Calculated properties

* RhZn on amorphous ZrO2: r2SCAN with HSE06 band edges (remark: a learned potential made the glass; doubtful) p-type barrier height 3.77 eV
* W/H-terminated diamond(110) stack: r2SCAN with HSE06 band edges (remark: this method failed its lab check) n-type barrier height 4.89 eV, p-type barrier height 0.40 eV
* In0.0625Al0.125Ga0.8125N/In0.125Al0.5Ga0.375N heterojunction, pseudomorphic on GaN(0001): HSE06 + spin-orbit coupling (remark: this method failed a lab check: barrier for holes) VBO (In0.0625Al0.125Ga0.8125N relative to In0.125Al0.5Ga0.375N) 0.128 eV
* cubic TiPtGe(100) deposited on orthorhombic SrHfO3(010): r2SCAN+rVV10 work of separation 1.61 J/m², minimum distance across the interface d_min 2.09 angstrom, interface dipole 1.42 eV
* I-42d CdSnP2(100) on P-4m2 InGaP2(001) [zincblende (100)], fit 4: HSE06 (remark: not checked against measurements) VBO (CdSnP2 relative to InGaP2) 0.01 eV, CBO (CdSnP2 relative to InGaP2) -0.58 eV
* crystalline Hf3TiN4 gate electrode on ZrO2, interfacial oxygen 4.5 nm⁻²: r²SCAN (remark: a learned potential made the glass) work function of the separated electrode 5.858 eV
* S in place of Ge or Si at the interface of Ge on Si(001), 1.69×10¹⁴ per cm²: HSE06 energy on the substitutional site in the interior of Si relative to the main interface site -0.01 eV, energy difference ΔE (substitutional site in the 3rd Si atomic plane minus main interfacial site) 0.00 eV, ΔE (substituting for Ge in Ge atomic layer 2, relative to the main interface site) -0.01 eV, energy on the substitutional site in the interior of Ge relative to the main interface site -0.01 eV
* Si0.8Ta0.2O2.1–4H-SiC interface: r²SCAN (remark: a learned potential made the glass) gate dielectric density 3.264 g/cm³, optical dielectric constant of the insulator 2.460